Computed values

(001) RuPtGeSi surface in P21, 4.9 Å thick | PBE | surface energy 1.40 J/m2
TaVRu2 in P4/mmm, (110) surface, 4.1 Å film | PBE (remark: doubtful: it includes the strain energy of another functional's geometry) | surface energy 2.49 J/m2
(100) tetragonal LaOCl surface in P4/nmm, 4.1 Å thick | r²SCAN | surface energy 0.54 J/m2
(110) TaNbWC3 surface in I4mm, 8.8 Å thick | LDA | surface energy 1.77 J/m2
NaPF6 in Fm-3m, (001) surface, 3.9 Å film | PET-MAD-S 1.6 (machine-learned potential) | surface energy 0.17 J/m2
(11-20) CuSi2P3 surface in P3m1, 5.6 Å thick | PBE | surface energy 0.46 J/m2
(110) PbGe surface in F-43m, 6.8 Å thick | PBE | surface energy 0.46 J/m2
Li4SrN2 in I41/amd, (110) surface, 4.0 Å film | vdW-DF-cx (remark: doubtful: it includes the strain energy of another functional's geometry) | surface energy 1.52 J/m2
(010) PtPdGe2 surface in Pmn21, 17.2 Å thick | PET-MAD-S 1.6 (machine-learned potential) | surface energy 1.37 J/m2
(0001) HfNi3 surface in P63/mmc, 6.4 Å thick | SevenNet-0 (machine-learned potential) | surface energy 1.76 J/m2
V3B4 in Immm, (100) surface, 7.4 Å film | r²SCAN (remark: doubtful: it includes the strain energy of another functional's geometry) | surface energy 3.92 J/m2
(101) PaBr4 surface in I41/amd, 5.9 Å thick | PBEsol | surface energy 0.02 J/m2